## Cu<sub>3</sub>Mn<sub>7</sub>Li<sub>3</sub>P<sub>7</sub> (space group No. 8)
r²SCAN results
energy of formation: -0.53 eV per atom

## SmSF (space group No. 129)
PBE results
remark: 4f moments left out
net moment: 0.00 μB per atom

## InLaS<sub>2</sub> (space group No. 166)
DD-r²SCANH with spin-orbit coupling results
excess of the least direct gap over the band gap by DD-r2SCANH: 0.56 eV

## AuNi<sub>3</sub>Sb<sub>8</sub> (space group No. 148)
r²SCAN results
net moment: 0.00 μB per atom

## MoVLiCl<sub>6</sub> (space group No. 146)
r²SCAN+U results
energy of formation: -1.52 eV per atom

## EuCl<sub>2</sub>·2H<sub>2</sub>O (space group No. 12)
r²SCAN+rVV10 results
remark: the magnetic order is undecided
largest atomic moment: 6.76 μB
magnetisation: 0.57 T
lead of parallel spins over the best other order: 0.0 meV per magnetic atom

## CaRaI<sub>4</sub> (space group No. 13)
a fit to the RPA's screening (on r²SCAN's bands) results
inverse range of the screening: 1.15 Å⁻¹

## VMgKO<sub>4</sub> (space group No. 82)
HSE06 results
computed least direct gap: 5.70 eV

## Be3Hf2O7 (space group P-421m)
r²SCAN results
computed band gap: 4.47 eV

## Sb2O3 (space group Fd-3m)
PBE results
density: 5.00 g/cm³
energy above competing phases: 5 meV/atom
cohesive energy: 4.23 eV/atom
experimental value: density = 5.58 g/cm³ (senarmontite); Sb2O3 (phase not stated): cohesive energy = 4.14 eV per atom (heats of formation)

## InTaF6 (space group Fm-3m)
PBE results
density: 3.17 g/cm³
cohesive energy: 5.12 eV/atom

## Bi<sub>4</sub>Te<sub>3</sub>Se<sub>3</sub> (space group No. 160)
HSE06 results
computed least direct gap: 0.63 eV